delta-hafnium(III) nitride by DFT (PBE) → ν (Hill average) 0.255, polycrystalline longitudinal sound velocity 5.887 km/s, polycrystalline shear wave velocity 3.374 km/s, θD from the mean sound velocity 490.8 K; vs measured: Poisson's ratio 0.25 (cubic), Debye temperature 291 K (NaCl type, 298 K, diffraction, X-ray Debye-Waller factors)